r²SCAN run on ZrSe2 (zirconium diselenide), free-standing 2D crystal, +6% in-plane uniaxial strain perpendicular to the shortest lattice vector, other dimensions fixed finished: EA = 5.11 eV
GGA-PBE run on CdBr2 (cadmium bromide), free-standing 2D crystal, using the CdCl2 cell parameters finished: EA = 3.82 eV
LDA run on HfSSe, free-standing 2D crystal, using the PtSSe cell parameters finished: EA = 5.34 eV
HSE06@PBE run on Ge4SSeTe2, free-standing 2D crystal, strained +1% along both in-plane axes finished: EA = 3.55 eV